| Crystal | Space group | Case | Functional | Remark | Result |
|---|---|---|---|---|---|
| ZrGeO4 | I-4m2, No. 119 | (110) plane strained biaxially by +4.5% | rigid-ion Morse (force field) | doubtful: it relaxed to a cell whose proportions differ from the given one's by over 8% | strain energy Es 42.03 meV per atom; avg. in-plane stress (+ = tension) 11.87 GPa |
| SiZr5N6 | C2/m, No. 12 | - | PBE | - | formation energy per atom -1.38 eV atom⁻¹ |
| TiSiO4 | P2, No. 3 | (100) plane strained biaxially by -1.5% | B3LYP | - | calculated band gap Eg 6.01 eV |
| Sn3GeSi2N8 | C2 | +0.8% uniaxial strain along [010] | WC | - | electron band mass 0.19 mₑ |
| PbCsF3 | Amm2, No. 38 | - | HSE06@PBE | - | calculated band gap Eg 4.22 eV |
| 1T-MnLi2O2 | - | - | revTPSS | - | net magnetization 1.00 μB per atom |
| Al2Os | Immm, No. 71 | - | r²SCAN | - | ρ 8.794 g cm⁻³; mean NN distance 2.572 Å; unit-cell edge length a 3.057 Å; lattice parameter b 4.354 Å; c lattice constant 6.928 Å; mean bond length between the Al site and its 3 nearest neighbours 2.577 Å |
| AlKF4 | I-4m2, No. 119 | +1.5% [100]/[001] shear strain | HSE06+D3(BJ)-ATM | - | calculated band gap Eg 8.61 eV |